First-principles data

1. yttrium tantalate (space group I4_1md, #109): DFT (PBE) bulk modulus 176 GPa
2. Mo3Nb3CN5 (space group P4mm): PET-OMat-S (machine-learned potential) bulk modulus 316 GPa